According to r²SCAN+rVV10, a dilute Cu solute in 1T-VSe2 in P-3m1 (remark: it replaces V; with a chemical potential of -2.55 eV for the replaced atom) has a heat of solution from its element of 0.39 eV.
According to r²SCAN with HSE06 band edges, Lu_i in LaLuO3 in Pnma has a transition level above valence band (+3/+2) of 4.48 eV, a transition level below conduction band (+3/+2) of 1.88 eV, a transition level above valence band (+2/+1) of 4.71 eV, a transition level below conduction band (+2/+1) of 1.65 eV, a transition level above valence band (+1/0) of 5.04 eV and a transition level below conduction band (+1/0) of 1.32 eV.
According to r2SCAN, a (111)-oriented L21 AlPd2Zr surface (a half layer of Al termination above Pd) has a work function of 4.59 eV.
At the r²SCAN+rVV10 level, a (201)-oriented La3SrTe4 surface in Cmmm (La3SrTe4 termination above La3SrTe4) shows a tensile surface stress averaged over directions of 1.1 N/m.
At the r²SCAN+rVV10 level, Pd2Te3 in R-3m shows an exfoliation energy of 58.0 meV/Å², an exfoliation energy of 160 meV/atom, a layer states at Fermi level of 0.72 per eV per atom, a layer work function of 5.14 eV and a layer thickness between outermost nuclei of 6.54 Å.
According to HSE06, a (01-1)-oriented BaO20Ti10 surface in P-1 (Ba termination above 5 O, from the bulk band edges) has an ionization energy of 4.31 eV.
According to r2SCAN, the Mg_B-O_N complex in BN in F-43m has a lowest energy found relative to the nearest pair (charge 0, 2.99 Å apart) of 1.22 eV.
At the r2SCAN level, a (11-20)-oriented Ag3CuO2 surface in R-3m (a half layer of Ag termination above AgCuO2, from the bulk band edges) shows an ionization energy of 4.31 eV.
According to r²SCAN with HSE06 band edges, Si_Al in ordered Ga0.5Al0.5P in R3m has a transition level above valence band (+1/0) of 2.21 eV and a transition level below conduction band (+1/0) of 0.05 eV.
According to HSE06, a (101)-oriented BiGaPt2Zr2 surface in I-42d (ZrBi termination above Pt, from the bulk band edges) has an ionization energy of 4.34 eV.
According to r2SCAN, a dilute Sn solute in MnAuSb in F-43m (remark: it replaces Sb; with a chemical potential of 0.0 eV for the replaced atom) has a heat of solution from its element of -0.37 eV.
At the r²SCAN with HSE06 band edges level, H_i in Be2GeP4Sn in I-4 (under the most favorable growth conditions for the defect) shows a formation energy with Fermi level in mid gap of 1.79 eV.
At the HSE06 level, Mg_Ga in AlGaO3 in R32 (remark: further charges may be stable) shows an emission width at 300 K (electron capture at charge 0) of 0.77 eV.
At the r2SCAN level, a (010)-oriented AuLa2OP2 surface in C2/m (AuLa2OP2 termination above AuLa2OP2) shows an outer atoms move out from slab middle (Au) of -0.31 Å, an outer atoms move out from slab middle (P) of 0.17 Å and an outer atoms move out from slab middle (O) of -0.10 Å.
At the r2SCAN level, Sn on Ga's site next to a vacancy of Ga in InGaZnO4 in P2/m (an ordered alloy) (remark: the host may rearrange around Sn_Ga–v_Ga(+1)) shows a transition level above valence band (+1/-2) of 0.31 eV.
At the HSE06 level, S3Zr in Cmcm shows a calculated layer band gap of 2.02 eV.
At the DD-RSH-CAM level, Ga_i in α-GaN (remark: further charges may be stable) shows an emission width at 300 K (hole capture at charge +2) of 0.57 eV.
According to r2SCAN, the (110) surface of Ba2RuF8 in C2/m (ending in F over Ba, from the bulk band edges) has an electron affinity of 4.31 eV.
According to r2SCAN, the (010) surface of Sc4Te3Se in Cmmm (ending in Sc2TeSe over Sc) has a work function of 3.10 eV.
At the r²SCAN with HSE06 band edges level, Mg_Sc in O6SbScSr2 in P21/c shows an emission width at 300 K (electron capture at charge 0) of 0.65 eV.
According to r²SCAN with HSE06 band edges, Ta_La in LaO9Ta3 in Pnma (remark: further charges may be stable) has a unpaired electrons (charge +2) of 0.00, a unpaired electrons (charge +1) of 1 and a unpaired electrons (charge -4) of 0.00.
According to r²SCAN+rVV10 with HSE06 band edges, O on Sb's site in Ca2AuSb in Fm-3m (in the growth that favours it most) has a formation energy with Fermi level at valence band top (charge +1) of 3.00 eV, a formation energy with Fermi level at valence band top (charge 0) of 2.67 eV and a formation energy with Fermi level at valence band top (charge -1) of 2.67 eV.
According to HSE06, a vanadium substitutional on scandium in O4ScTa in Pnc2 has a transition level above valence band (+2/+1) of 1.64 eV, a transition level below conduction band (+2/+1) of 3.60 eV, a transition level above valence band (+1/0) of 2.49 eV, a transition level below conduction band (+1/0) of 2.75 eV, a transition level above valence band (0/-1) of 4.23 eV and a transition level below conduction band (0/-1) of 1.01 eV.
At the r²SCAN with HSE06 band edges level, N_O in moskvinite-(Y) (KNa2O15Si6Y) (Wyckoff position 8h (0, 0.12, 0.41)) (remark: further charges may be stable) shows a transition level above valence band (0/-1) of 2.85 eV and a transition level below conduction band (0/-1) of 3.86 eV.